Computed values

AM05 predicts that NbV3O10 (space group P1) (remark: doubtful: it includes the strain energy of another functional's geometry) has an E_f of -2.5 eV atom⁻¹.
vdW-DF2 predicts that tetragonal Pt₅Zn₄Ga (space group No. 123) (remark: doubtful: it includes the strain energy of another functional's geometry) has an E_f of -0.3 eV atom⁻¹.
rVV10 gives a sheet of monoclinic ordered MoS₁.₂Se₀.₈ (space group No. 8) (thickness 1 layer) an E_f of -0.7 eV atom⁻¹.
PBEsol gives tetragonal Zr₂TiAu (space group No. 123) an E_f of -0.3 eV atom⁻¹.
HSE06 gives orthorhombic SrCaInN (space group No. 63) (remark: doubtful: it includes the strain energy of another functional's geometry) an E_f of -0.6 eV atom⁻¹.
PET-OMat-S+D3(BJ) (machine-learned potential) predicts that orthorhombic CdHg₃S₃Se (space group No. 38) has an E_f of -0.3 eV atom⁻¹.
r2SCAN predicts that monoclinic Ga₃AlBAs₅ (space group No. 8) has an E_f of -0.3 eV atom⁻¹.
SCAN+rVV10 predicts that orthorhombic ordered NiGe₀.₂₅Si₀.₇₅ (space group No. 36) (remark: doubtful: it includes the strain energy of another functional's geometry) has an E_f of -0.5 eV atom⁻¹.
MACE-MPA-0 (machine-learned potential) gives monoclinic Ba₃Ga₂GeSi (space group No. 15) an E_f of -0.5 eV atom⁻¹.
HSE06 gives monoclinic NbMo₃WAl (space group No. 8) an E_f of -0.1 eV atom⁻¹.
HSE06 gives cubic ZnCu₃S₄ (space group No. 215) an E_f of -0.2 eV atom⁻¹.
rVV10 gives SnGeSSe3 (space group P3m1) (remark: doubtful: it relaxed to a cell whose proportions differ from the given one's by over 8%) an E_f of -0.2 eV atom⁻¹.
PBEsol predicts that orthorhombic MgY₂ (space group No. 63) has an E_f of -0.1 eV atom⁻¹.
TM gives monoclinic SbSeS (space group No. 8) (remark: doubtful: it includes the strain energy of another functional's geometry) an E_f of -0.3 eV atom⁻¹.
HSE06 gives monoclinic Ba₄Ca₂SnGeTe₈ (space group No. 12) an E_f of -1.5 eV atom⁻¹.
r2SCAN predicts that K2SrCr2O8 (space group R-3m) has an E_f of -2.3 eV atom⁻¹.
LDA predicts that orthorhombic CaSn₂O₃ (space group No. 62) (remark: doubtful: it includes the strain energy of another functional's geometry) has an E_f of -2.2 eV atom⁻¹.
r2SCAN predicts that tetragonal Ni₆Co₈AlRu (space group No. 139) (remark: doubtful) has an E_f of 0.0 eV atom⁻¹.
PBEsol predicts that monoclinic CuAg₃Hf₂P₄ (space group No. 8) has an E_f of -0.5 eV atom⁻¹.
PBEsol gives monoclinic SrCaCo₄Ga₂B₂ (space group No. 5) an E_f of -0.2 eV atom⁻¹.
r2SCAN gives hexagonal Fe₃Pt (space group No. 194) an E_f of -0.1 eV atom⁻¹.
HSE06 gives Y3Ag3Si2Ge (space group P-62m) (remark: doubtful: it includes the strain energy of another functional's geometry) an E_f of -0.7 eV atom⁻¹.
r2SCAN predicts that AlGa3N3P (space group Pm) has an E_f of -0.6 eV atom⁻¹.
MACE-MPA-0 (machine-learned potential) predicts that monoclinic MnFeCo₅ (space group No. 10) has an E_f of 0.0 eV atom⁻¹.
PBEsol predicts that La5CoAu2 (space group Pbam) has an E_f of -0.5 eV atom⁻¹.
rVV10 predicts that a sheet of BiRhBr6 (space group C2) (1 layer) has an E_f of -0.8 eV atom⁻¹.
MACE-MPA-0 (machine-learned potential) gives tetragonal TiAg₂Al (space group No. 123) an E_f of 0.0 eV atom⁻¹.
HSE06 predicts that rhombohedral Ag₃Cu₂Al₃ (space group No. 160) (remark: doubtful: it includes the strain energy of another functional's geometry) has an E_f of 0.0 eV atom⁻¹.
PET-OMat-S (machine-learned potential) predicts that hexagonal La₃RhIn₃Sn₂ (space group No. 189) has an E_f of -0.7 eV atom⁻¹.
r2SCAN gives orthorhombic Ga₃AlP₂Sb₂ (space group No. 25) an E_f of -0.3 eV atom⁻¹.
BEEF-vdW predicts that rhombohedral Cd₄PdPtCu₆ (space group No. 166) (remark: doubtful: it includes the strain energy of another functional's geometry) has an E_f of -0.1 eV atom⁻¹.
r2SCAN gives SrY2Ni4Ga2 (space group C2/m) an E_f of -0.5 eV atom⁻¹.